* the gas-phase dissociation TaEtCl3⁻ → TaEtCl2⁻ + Cl: ωB97M-V//ωB97X-D3(BJ) (remark: not checked against measurements; a ground state's spin is unsure) fragmentation energy at 0 K 5.01 eV
* Si-Si bond oxidation step with HO2⁻(aq) for Si(OH)F-Si on a (100)-like edge of a ten-atom cage cluster cut from bulk Si and terminated with H, 3 additional explicit water molecules, 1 M etchant, stepwise oxidation: PBE0-D3(BJ)/SMD//B3LYP-D4 (remark: this method missed its lab check) ΔG_RC relative to isolated reactants (T = 25 °C) -26.1 kJ/mol, ΔG_IM relative to the sum of the isolated reactants (adduct intermediate, T = 25 °C) -18.4 kJ/mol, second transition-state free energy at 25 °C for silicon–oxygen bond formation with hydrogen transfer and cleavage of the Si–Si and O–O bonds, referenced to infinitely separated reactants -11.4 kJ/mol, ΔG of the product complex vs. separated reactants (25 °C) -518.3 kJ/mol
* CHCHCCHCHO adsorbed on the Ru(0001) surface: rev-vdW-DF2 Bader charge on the adsorbate (net) -1.16 e, change in work function due to adsorption of one adsorbate per 1.02 nm² -0.42 eV, harmonic ν_max of the adsorbate 3013 1/cm
* gas-phase dissociative ionization e⁻ + RuCp → Ru⁺ + Cp + 2 e⁻: CCSD(T)//ωB97X-D3(BJ) (remark: not checked against measurements; a large triples correction; an atom's spin-orbit lowering may be too small) thermochemical threshold at 0 K 10.62 eV
* amorphous SiO2 with 4.1 OH per nm², reaction O-H* + Hf(MeCp)2Me(OMe) → O-Hf(MeCp)2(OMe)* + CH4 (Hf(MeCp)2Me(OMe) = methoxo(methyl)bis(methylcyclopentadienyl)hafnium) at a full inhibitor layer of trimethoxy(propyl)silane (bound by Si(nPr)(OMe)3 + H* → SiC5H13O2* + CH4O; 2.8 per nm²), less one molecule per cell,, 1.45 nm² cell: r²SCAN+rVV10 (remark: not checked against measurements; an unconfirmed saddle; one patch of a glass that a learned potential made; the slab has a lower form) apparent barrier (transition state vs. separated reactants) 0.23 eV, ΔE‡ (from the adsorbed state) 1.11 eV, TS energy on the inhibited surface relative to that on the uninhibited surface, each at its best site 0.97 eV
* ZB Al0.67Sc0.33N:Ca (Ca on 18.8% of cation sites, compensating V_N on 6.25% of N sites), no applied stress, one SQS realization with cell contents Al23Sc16Ca9N45: r²SCAN+rVV10 effective coordination number (ECN) of N 3.4, average first-shell bond length of N 1.976 Å
* e + MoOCl → O + MoCl+ + 2e (dissociative ionization, gas phase): B2GP-PLYP-D3(BJ)//ωB97X-D3(BJ) (remark: not checked against measurements) thermochemical threshold at 0 K 14.44 eV
* Ir(111), with a quarter layer of O in fcc hollows (2×2), surface Ir atom (bonded to O and 9 Ir; 1.2 Å below the surface's top heavy atom; one of 12 alike): r²SCAN+rVV10 Ir–O bond length 2.02 Å, shortest Ir–Ir bond length 2.58 Å, longest Ir–Ir bond 2.84 Å
* the gas-phase dissociative ionization e⁻ + TaO2H → TaO2 + H⁺ + 2 e⁻: PBE0-D3(BJ)//ωB97X-D3(BJ) (remark: not checked against measurements) thermochemical threshold at 0 K 16.53 eV
* InCuPt2 (P4/mmm), r2SCAN-relaxed structure: GGA-PBEsol a-axis ρ₀λ figure of merit in the constant-mean-free-path approximation 19.1 ×10⁻¹⁶ Ω m², resistivity–mean free path product for transport along c, constant-λ approximation 11.8 ×10⁻¹⁶ Ω m², ρλ (constant λ, from direction-averaged σ) 15.8 ×10⁻¹⁶ Ω m²
* F on O's site in amorphous InGaZnO4 of low density (5.24 g/cm³), at an O site originally bonded to Ga at 1.81 Å, Ga at 1.86 Å, Zn at 2.00 Å: HISS (remark: a learned potential made the glass; not checked against measurements; one site in one model) (1+/1-) defect level below the bottom of the conduction band -0.32 eV
* amorphous oxide with a metal composition of In:Ga:Zn = 2:1:1, O atom (bonded to 2 In, 1 Ga and 1 Zn; 2.88 Å from the defect) at interstitial H (charge -1; as H on metal; nearest metals In at 1.8 Å, Ga at 2.6 Å, Zn at 2.7 Å, Zn at 2.7 Å and In at 2.7 Å): HSE06 on r²SCAN geometries (remark: such values missed their lab check; a learned potential made the glass; usually not the lowest form at this charge; includes a lasting rearrangement of the glass; the sign means little, as η is near 1) ¹⁷O quadrupole coupling constant (C_Q) -2.96 MHz
* gas-phase reaction MgF2 + H2O → MgF(OH) + HF: ωB97M(2)//PBE0-D3(BJ) (remark: not checked against measurements) reaction enthalpy at 298 K 56.8 kJ/mol
* (0001) surface of β-Si3N4 with NH2 and NH coverages of 6.0 and 6.0 nm⁻², surface N atom (bonded to 2 H and Si, and to Hf of the adsorbate; donating an H bond to N; level with the adsorbate-free surface's top heavy atom) beside intact adsorbed Hf(OEt)4, areal coverage of 0.67 per square nanometer: r²SCAN on r²SCAN+rVV10 geometries Bader charge on N in the ground state -1.65 e, Q_Bader of N (final state, incl. core-hole charge) -1.47 e
* gaseous Sc(vinyl)Cl2, name: dichloro(vinyl)scandium: ωB97X-D3(BJ) zero-point energy 1.174 eV, lowest harmonic vibrational frequency 29 1/cm, ω_max (harmonic) 3217 1/cm
* freestanding ZrO2 membrane with (100) faces and 6 cation layers, derived from the polar oIII polymorph (Pca2_1), P ∥ c, 2 H2O(ads) per face, 26 Å² cell: r²SCAN+rVV10 (remark: not checked against measurements; sensitive to the arrangement of H; the k-mesh can miss a band edge) mean electron affinity χ of the two faces, referenced to the bulk conduction band minimum 1.91 eV